First-principles data

With r2SCAN + SOC, we obtain for NdRh₃C (space group Pm-3m) (remark: The undoped crystal's own electrons and holes change the coefficient by 10 μV/K or more up to 10²¹ per cm³ at 300 K, up to 10²¹ at 600 K and up to 10²¹ at 900 K, and the second set's often at heavier doping and lower temperature too. Those values, of which some even have their sign reversed, hang on the overlap, and on giving electrons and holes the same relaxation time. r2SCAN can close a real gap. In the DFT code and without spin-orbit coupling, HSE06 gives these bands no gap) a undoped carriers of each sign (300 K) of 1.3e+21 per cm³, a undoped carriers of each sign (600 K) of 1.3e+21 per cm³ and a undoped carriers of each sign (900 K) of 1.4e+21 per cm³. With r2SCAN + SOC, we obtain for Tl2HgSnTe4 (space group I-42m) (remark: The undoped crystal's own electrons and holes change the coefficient by 10 μV/K or more up to 10¹⁸ per cm³ at 300 K, up to 10¹⁹ at 600 K and up to 10²⁰ at 900 K, and the second set's often at heavier doping and lower temperature too. Those values, of which some even have their sign reversed, hang on the gap, and on giving electrons and holes the same relaxation time. r2SCAN usually makes a gap too narrow. HSE06 gives these bands a gap of 0.38 eV) a undoped carriers of each sign (300 K) of 2.6e+17 per cm³, a undoped carriers of each sign (600 K) of 4.2e+18 per cm³ and a undoped carriers of each sign (900 K) of 1.6e+19 per cm³. Calculations on ErAgSi (space group P-62m) with HSE06 yield a undoped carriers of each sign (300 K) of 2.2e+20 per cm³, a undoped carriers of each sign (600 K) of 2.7e+20 per cm³ and a undoped carriers of each sign (900 K) of 3.4e+20 per cm³. Calculations on WO3 (space group Cmcm) with r2SCAN + SOC yield a undoped carriers of each sign (900 K) of 4.7e+15 per cm³. With HSE06 + SOC, we obtain for Tl₂Au₂P₂Se₆ (space group C2/m) a undoped carriers of each sign (900 K) of 7.1e+15 per cm³. Calculations on Cu₂ZnGeSe₂S₂ (space group Fmm2) with r2SCAN + SOC (remark: The undoped crystal's own electrons and holes change the coefficient by 10 μV/K or more up to 10¹⁸ per cm³ at 600 K and up to 10¹⁹ at 900 K, and the second set's often at heavier doping and lower temperature too. Those values, of which some even have their sign reversed, hang on the gap, and on giving electrons and holes the same relaxation time. r2SCAN usually makes a gap too narrow. HSE06 gives these bands a gap of 1.13 eV) yield a undoped carriers of each sign (300 K) of 2.2e+15 per cm³, a undoped carriers of each sign (600 K) of 4.6e+17 per cm³ and a undoped carriers of each sign (900 K) of 4.6e+18 per cm³. With HSE06 + SOC, we obtain for SiAsS (space group P-1) a undoped carriers of each sign (900 K) of 8e+14 per cm³. With r2SCAN + SOC, we obtain for CuZn₂GaTe₄ (space group I-42m) (remark: The undoped crystal's own electrons and holes change the coefficient by 10 μV/K or more up to 10¹⁸ per cm³ at 900 K, and the second set's often at heavier doping and lower temperature too. Those values hang on the gap, and on giving electrons and holes the same relaxation time. r2SCAN usually makes a gap too narrow. HSE06 gives these bands a gap of 1.54 eV) a undoped carriers of each sign (600 K) of 1.9e+15 per cm³ and a undoped carriers of each sign (900 K) of 1.1e+17 per cm³. Calculations on chalcopyrite Ga2AsP (space group I-42d) with r2SCAN + SOC yield a undoped carriers of each sign (900 K) of 4.2e+15 per cm³. Calculations on PrBi (space group Fm-3m) with HSE06 yield a undoped carriers of each sign (300 K) of 3.4e+20 per cm³, a undoped carriers of each sign (600 K) of 3.6e+20 per cm³ and a undoped carriers of each sign (900 K) of 3.8e+20 per cm³. With r2SCAN + SOC, we obtain for BaCuSi₂P₃ (space group P2₁/m) (remark: The undoped crystal's own electrons and holes change the coefficient by 10 μV/K or more up to 10¹⁸ per cm³ at 900 K, and the second set's often at heavier doping and lower temperature too. Those values hang on the gap, and on giving electrons and holes the same relaxation time. r2SCAN usually makes a gap too narrow. HSE06 gives these bands a gap of 1.13 eV) a undoped carriers of each sign (600 K) of 2.3e+16 per cm³ and a undoped carriers of each sign (900 K) of 5.4e+17 per cm³. With r2SCAN + SOC, we obtain for MgCuAs (space group P4/nmm) (remark: The undoped crystal's own electrons and holes change the coefficient by 10 μV/K or more up to 10¹⁹ per cm³ at 300 K, up to 10²⁰ at 600 K and up to 10²⁰ at 900 K, and the second set's often at heavier doping and lower temperature too. Those values hang on the gap, and on giving electrons and holes the same relaxation time. r2SCAN usually makes a gap too narrow. HSE06 gives these bands a gap of 0.16 eV) a undoped carriers of each sign (300 K) of 2.5e+18 per cm³, a undoped carriers of each sign (600 K) of 1.9e+19 per cm³ and a undoped carriers of each sign (900 K) of 4.9e+19 per cm³. With r2SCAN + SOC, we obtain for SrAg₂SiSe₂S₂ (space group C2) (remark: The undoped crystal's own electrons and holes change the coefficient by 10 μV/K or more up to 10¹⁸ per cm³ at 900 K, and the second set's often at heavier doping and lower temperature too. Those values hang on the gap, and on giving electrons and holes the same relaxation time. r2SCAN usually makes a gap too narrow. HSE06 gives these bands a gap of 1.35 eV) a undoped carriers of each sign (600 K) of 3.6e+15 per cm³ and a undoped carriers of each sign (900 K) of 1.1e+17 per cm³. Calculations on AgCuZnSiTe₄ (space group I-4) with HSE06 + SOC yield a undoped carriers of each sign (600 K) of 9.2e+15 per cm³ and a undoped carriers of each sign (900 K) of 2.8e+17 per cm³. With r2SCAN + SOC, we obtain for BaCuScTeSe₂ (space group Cmcm) (remark: The undoped crystal's own electrons and holes change the coefficient by 10 μV/K or more up to 10¹⁸ per cm³ at 600 K and up to 10¹⁹ at 900 K, and the second set's often at heavier doping and lower temperature too. Those values hang on the gap, and on giving electrons and holes the same relaxation time. r2SCAN usually makes a gap too narrow. HSE06 gives these bands a gap of 0.93 eV) a undoped carriers of each sign (300 K) of 9.5e+14 per cm³, a undoped carriers of each sign (600 K) of 3.8e+17 per cm³ and a undoped carriers of each sign (900 K) of 3.9e+18 per cm³. With HSE06 + SOC, we obtain for YBiS₃ (space group P2₁/m) a undoped carriers of each sign (900 K) of 1.7e+15 per cm³. With r2SCAN + SOC, we obtain for Bi3SbS6 (space group P21/m) (remark: The undoped crystal's own electrons and holes change the coefficient by 10 μV/K or more up to 10¹⁹ per cm³ at 900 K, and the second set's often at heavier doping and lower temperature too. Those values, of which some even have their sign reversed, hang on the gap, and on giving electrons and holes the same relaxation time. r2SCAN usually makes a gap too narrow. HSE06 gives these bands a gap of 1.19 eV) a undoped carriers of each sign (600 K) of 2.5e+16 per cm³ and a undoped carriers of each sign (900 K) of 9.3e+17 per cm³. With HSE06 + SOC, we obtain for FeSi-type RuSi (space group P213) a undoped carriers of each sign (600 K) of 1.8e+18 per cm³ and a undoped carriers of each sign (900 K) of 2.5e+19 per cm³. Calculations on Ba2TeSe (space group R-3m) with r2SCAN + SOC yield a undoped carriers of each sign (900 K) of 1.3e+15 per cm³. With HSE06 + SOC, we obtain for α-La₂S₃ a undoped carriers of each sign (900 K) of 2.5e+15 per cm³. With r2SCAN + SOC, we obtain for half-Heusler VCoSn (remark: The undoped crystal's own electrons and holes change the coefficient by 10 μV/K or more up to 10¹⁸ per cm³ at 600 K and up to 10¹⁹ at 900 K, and the second set's often at heavier doping and lower temperature too. Those values hang on the gap, and on giving electrons and holes the same relaxation time) a undoped carriers of each sign (600 K) of 1.3e+17 per cm³ and a undoped carriers of each sign (900 K) of 5.7e+18 per cm³. Calculations on rock-salt GeSe (space group Fm-3m) with HSE06 + SOC yield a undoped carriers of each sign (300 K) of 1.3e+17 per cm³, a undoped carriers of each sign (600 K) of 1.9e+18 per cm³ and a undoped carriers of each sign (900 K) of 7.3e+18 per cm³. With HSE06 + SOC, we obtain for FeB-type TiSi a undoped carriers of each sign (300 K) of 5.4e+20 per cm³, a undoped carriers of each sign (600 K) of 6.7e+20 per cm³ and a undoped carriers of each sign (900 K) of 8.7e+20 per cm³. With r2SCAN + SOC, we obtain for Y₃CuSnS₇ (space group P6₃) a undoped carriers of each sign (900 K) of 3.7e+15 per cm³. With r2SCAN + SOC, we obtain for Sn₃As₄ (space group P-43m) (remark: The undoped crystal's own electrons and holes change the coefficient by 10 μV/K or more up to 10¹⁹ per cm³ at 900 K, and the second set's often at heavier doping and lower temperature too. Those values hang on the gap, and on giving electrons and holes the same relaxation time. r2SCAN usually makes a gap too narrow. HSE06 gives these bands a gap of 1.09 eV) a undoped carriers of each sign (600 K) of 3e+16 per cm³ and a undoped carriers of each sign (900 K) of 9e+17 per cm³. With HSE06 + SOC, we obtain for Ag₆TeO₆ (space group R-3) a undoped carriers of each sign (900 K) of 1.3e+17 per cm³. Calculations on Cu₂CdSnTe₂S₂ (space group Fmm2) with r2SCAN + SOC (remark: The undoped crystal's own electrons and holes change the coefficient by 10 μV/K or more up to 10¹⁹ per cm³ at 300 K, up to 10²⁰ at 600 K and up to 10²⁰ at 900 K, and the second set's often at heavier doping and lower temperature too. Those values, of which some even have their sign reversed, hang on the gap, and on giving electrons and holes the same relaxation time. r2SCAN usually makes a gap too narrow. HSE06 gives these bands a gap of 0.53 eV) yield a undoped carriers of each sign (300 K) of 1.5e+18 per cm³, a undoped carriers of each sign (600 K) of 1.1e+19 per cm³ and a undoped carriers of each sign (900 K) of 3.2e+19 per cm³. Calculations on ZnAlAsS (space group R3m) with r2SCAN + SOC yield a undoped carriers of each sign (900 K) of 5.4e+14 per cm³. Calculations on BaSr2Sb2 (space group P-3m1) with HSE06 + SOC yield a undoped carriers of each sign (900 K) of 1e+16 per cm³. Calculations on Ta₂Rh₂InSb (space group I-42d) with HSE06 + SOC yield a undoped carriers of each sign (600 K) of 5.4e+14 per cm³ and a undoped carriers of each sign (900 K) of 7.9e+16 per cm³. With r2SCAN + SOC, we obtain for Li2SnSe3 (space group Cc) a undoped carriers of each sign (900 K) of 3.3e+15 per cm³. With HSE06 + SOC, we obtain for BaAu2SnSe3S (space group P1) a undoped carriers of each sign (600 K) of 1.1e+14 per cm³ and a undoped carriers of each sign (900 K) of 1.7e+16 per cm³.